Computed values

formula  space group  functional  remark  result
Bi2Se3/GeH bilayer  -  r²SCAN+rVV10 with HSE06 band edges  unreliable, as it has next to no gap; this method failed a lab check: barrier for holes  valence-band edge of GeH above that of Bi2Se3 1.21 eV
cubic ZnTe(110) on top of orthorhombic Zn2SnO4(010) [spinel (110)]  -  r²SCAN+rVV10  -  ideal work of separation (W_sep) 1.16 J m⁻²; minimum interfacial distance 1.97 angstrom; interface dipole (ID) 0.559 eV
SnSe/MgAl2S4 bilayer  -  r²SCAN+rVV10 with HSE06 band edges  -  conduction-band edge of SnSe above that of MgAl2S4 -0.200 eV
Ba3SrPb2Ti2O12  R-3  DFT (r2SCAN)  -  V/N 13.9 Å³ per atom
cubic BaS(100) on top of cubic SnTe(100)  -  r²SCAN+rVV10  -  ideal work of separation (W_sep) 0.613 J m⁻²; minimum interfacial distance 3.17 angstrom; interface dipole (ID) -1.62 eV
hexagonal WSe2(0001) on a monoclinic SrAl4O7(110) substrate  -  r²SCAN+rVV10 with HSE06 band edges  -  valence-band edge of WSe2 above that of SrAl4O7 1.50 eV; conduction-band edge of WSe2 above that of SrAl4O7 -2.68 eV
tetragonal Na2HgO2(001) on a trigonal La2O3(0001) substrate  -  r²SCAN+rVV10 with HSE06 band edges  -  valence-band edge of Na2HgO2 above that of La2O3 0.649 eV; conduction-band edge of Na2HgO2 above that of La2O3 -1.83 eV
AlPtSbO6  P4_2nm  DFT (r2SCAN)  -  V/N 10.4 Å³ per atom
cubic SrSe(100) on top of cubic GaSb(100)  -  r²SCAN+rVV10  -  ideal work of separation (W_sep) 0.617 J m⁻²; minimum interfacial distance 2.65 angstrom; interface dipole (ID) -1.44 eV
HfPa2SiN2  I4_1/amd  DFT (r2SCAN)  -  modulus of rigidity 103 GPa; modulus of elasticity 265 GPa
trigonal PdTe2(0001) on top of cubic ScPdSb(110)  -  r²SCAN+rVV10  this method failed a lab check: work of separation  ideal work of separation (W_sep) 1.25 J m⁻²
cubic Pt(100) on top of cubic Na(100)  -  r²SCAN+rVV10  -  ideal work of separation (W_sep) 2.33 J m⁻²; minimum interfacial distance 2.75 angstrom; Φ(Pt) − Φ(Na) 3.17 eV
Y6CaTe8  Fm-3m  r²SCAN+rVV10  -  V/N 30.7 Å³ per atom
TiAl(101) coating on ZrO2(−111) (baddeleyite structure)  -  r²SCAN+rVV10  -  vertical distance across the interface 1.23 angstrom
Fm-3m NaCl(100) on I-4 ZnAl2Te4(100)  -  r²SCAN+rVV10 with HSE06 band edges  -  valence-band edge of NaCl above that of ZnAl2Te4 -1.42 eV; conduction-band edge of NaCl above that of ZnAl2Te4 3.07 eV
tetragonal Ti5Se4(100)/tetragonal MgSb2O6(101)  -  r²SCAN+rVV10 with HSE06 band edges  this method failed a lab check: a barrier's change between two metals on one substrate  Φ_Bn 0.762 eV; Φ_Bp 2.51 eV
hexagonal CdSe(11-20) on top of tetragonal ZrO2(001)  -  r²SCAN+rVV10  -  ideal work of separation (W_sep) 0.484 J m⁻²; minimum interfacial distance 2.31 angstrom; interface dipole (ID) -0.392 eV
TlInO4H2  Pm  DFT (r2SCAN)  -  density 7.51 g/cc; energy relative to the most stable decomposition products 13 meV per atom; cohesive energy (E_coh) 3.79 eV per atom
ZnS1−xTex (x = 0.5)–ZnSe heterointerface on a (001) GaAs substrate  -  HSE06+SOC  -  conduction-band edge of ZnSe above that of ZnS0.5Te0.5 -0.380 eV; valence-band edge of ZnS0.5Te0.5 above that of ZnSe 0.544 eV; calculated energy gap of ZnS0.5Te0.5 2.15 eV; calculated energy gap of ZnSe 2.32 eV
Pm-3m CsCl(110) on R3m CsGeI3(11-20)  -  r²SCAN+rVV10  -  ideal work of separation (W_sep) 0.138 J m⁻²; minimum interfacial distance 3.53 angstrom; interface dipole (ID) -0.196 eV
trigonal AlPO4(10-10) on an orthorhombic AlGaN2(100) [wurtzite (11-20)] substrate  -  r²SCAN+rVV10 with HSE06 band edges  -  valence-band edge of AlPO4 above that of AlGaN2 -3.93 eV; conduction-band edge of AlPO4 above that of AlGaN2 -0.474 eV
Si1−xGex (x = 0.15625)–Si1−xGex (x = 0.46875) heterointerface on a (001) Si substrate  -  HSE06+SOC  -  conduction-band edge of Si0.53125Ge0.46875 above that of Si0.84375Ge0.15625 0.122 eV; valence-band edge of Si0.84375Ge0.15625 above that of Si0.53125Ge0.46875 -0.324 eV; calculated energy gap of Si0.84375Ge0.15625 1.00 eV; calculated energy gap of Si0.53125Ge0.46875 0.799 eV
monoclinic MoO2(10-1) on top of cubic ZnTe(110)  -  r²SCAN+rVV10  this method failed a lab check: work of separation  ideal work of separation (W_sep) 0.496 J m⁻²
cubic Co2MnSi(110)/cubic CdF2(110), lattice match 2  -  r²SCAN+rVV10 with HSE06 band edges  this method failed a lab check: a barrier's change between two metals on one substrate  Φ_Bn 0.993 eV; Φ_Bp 4.23 eV